Task: estimate the PET-OMat-S (machine-learned potential) result for Cd substituting for Zn (12-fold site) in Mg7YZn5 (space group C2) (1 in 10).
Answer: substitutional energy 0.07 eV

Q: What does r2SCAN meta-GGA give for a Zn<sub>Mg</sub> center (site 5 of 5) in hexagonal Co1 Mg15 (space group No. 187) (sublattice concentration 1/45) (remark: doubtful: the cells may be in different spin or electronic states, so their differences needn't come from the stated change)?
A: The substitutional energy is -0.46 eV.

Task: estimate the r2SCAN+D3(BJ)-ATM result for a Bi<sub>Te</sub> center in rhombohedral Cs1 La1 Te2 (space group No. 166) (sublattice concentration 1/14).
Answer: total magnetization of the cell 1 Bohr magnetons and largest local magnetic moment (spin contribution) 0.483 Bohr magnetons

Task: estimate the r2SCAN meta-GGA result for triclinic Rb1 S2 Sb1 (space group No. 2).
Answer: direction-averaged hole mass m<sub>h</sub> (harmonic mean) 4.133 mₑ

Q: What does r2SCAN+rVV10 give for the (101) surface of ThCr2Si2-type BaRu2As2 (space group I4/mmm) (7.8 Å film) (remark: doubtful: it includes the strain energy of another functional's geometry)?
A: The surface energy σ is 1.53 J/m2.

Task: estimate the r2SCAN+rVV10 result for a Rb<sub>i</sub> (q = 0) center in tetragonal F6 Mg1 Mn1 Rb2 (space group No. 123) (30-atom cell, chemical potentials of the pure elements) (remark: not the ground state).
Answer: E<sub>f</sub> 6.06 eV

Task: estimate the optB88-vdW result for cubic Nb1 V2 (space group No. 227).
Answer: average DOS within approximately ±0.4 eV of the Fermi level 1.291 states/eV per atom

Q: What does r2SCAN meta-GGA give for a V<sub>Ti</sub> (q = 0) center (site 2 of 4) in monoclinic Nb3 Ti4 (space group No. 11) (simulation box of 28 atoms)?
A: The average outward movement of the atoms coordinating the defect site is -0.112 angstrom and the largest host-atom relaxation distance is 0.711 angstrom.

Task: estimate the r2SCAN+D4 result for rhombohedral Al1 Ga3 P3 Sb1(11-20) (space group No. 160) (thickness t = 7.9 Å).
Answer: IP 5.29 eV

Task: estimate the GAM result for Bi substituting for Mg in MgCN2 (space group R-3m) (1 in 8).
Answer: theoretical widest DOS gap near the Fermi level E<sub>F</sub> 2.709 eV and theoretical electronic gap between occupied and empty levels 0.000 eV

Q: What does Stillinger-Weber (force field) give for rhombohedral Cd2 Se3 Te1 Zn2 (space group No. 160)?
A: The atomic volume is 26.6 A^3/atom.

Q: What does HSE06 hybrid DFT give for a Re<sub>Hf</sub> center in tetragonal hafnium oxide (sublattice concentration 1/16)?
A: The length of lattice vector a is 3.571 angstrom, the lattice parameter c is 5.144 angstrom, the avg. dopant–NN distance (4 neighbors) is 1.996 angstrom and the ΔV/V (per-atom volumes) is -1.090 %.